Calculations on W2SiP (space group P4mm, #99) with DFT-HSE06 yield a lowest optical phonon at the zone centre (negative if imaginary) of 160.6 cm⁻¹. With SCAN+rVV10, we obtain for Si3Ge2Sn (space group P3m1, #156) (uniaxial strain ∥ [0001]: -0.8%) (remark: doubtful: the gap is so narrow that the bands may be crossed or inverted) a computed smallest direct gap of 0.162 eV. Calculations on Ba3NbSn2O9 (barium niobium tin oxide) (space group P-3m1, #164) with DFT-r2SCAN yield a lowest optical phonon at the zone centre (negative if imaginary) of -73.03 cm⁻¹. Calculations on intermetallic Ti2Sn (space group I4/mmm, #139) (+3.6% shear deformation between [001] and [100]) with WC yield a density of states within about 0.2 eV of the Fermi level of 1.090 states/eV per atom and a mean Fermi velocity of 1.852 10⁵ m/s. With SG4, we obtain for intermetallic BaNiSn3 (space group I4mm, #107) (-2% (001) biaxial strain) a volume of 24.1 Å³ per atom. Calculations on Cu2HfAs2 (copper hafnium arsenide) (space group P-3m1, #164) with SG4 yield a lowest optical phonon at the zone centre (negative if imaginary) of 90.39 cm⁻¹. With vdW-DF3-opt2, we obtain for CaSn2S3 (space group I4/mmm) (+0.5% uniaxial strain along [100]) a volume of 24.0 Å³ per atom. With DFT-r2SCAN, we obtain for ordered ZnTe0.5Se0.5 (space group P-4m2, #115) a density of 5.474 g/cm³, a mean distance to the nearest neighbour of 2.522 Å, a mean distance from Te to its 4 nearest neighbours of 2.615 Å and a mean distance from Se to its 4 nearest neighbours of 2.492 Å. Calculations on GaAl3PAs3 (space group Cm, #8) with vdW-DF3-opt1 yield a computed smallest direct gap of 1.415 eV. Calculations on LaScTa2O8 (lanthanum scandium tantalum oxide) (space group C2, #5) (-1% (100) biaxial strain) with DFT-PBEsol yield a lowest optical phonon at the zone centre (negative if imaginary) of 83.92 cm⁻¹, a mean electronic relative permittivity of 5.135 and a long-wavelength refractive index (mean over directions) of 2.266. Calculations on ordered HgTe0.75Se0.25 (space group P-43m, #215) with DFT-HSE06 yield a computed band gap of 0.00 eV. Calculations on intermetallic Bi2Pd (space group Fm-3m, #225) with PET-OMAD-S (machine-learned potential) yield a shear modulus (Hill average) of 19.02 GPa, a Young's modulus (Hill average) of 52.71 GPa, an elastic constant C11 of 118.6 GPa, an elastic constant C12 of 55.74 GPa, an elastic constant C44 of 13.43 GPa and a Poisson's ratio (Hill average) of 0.385.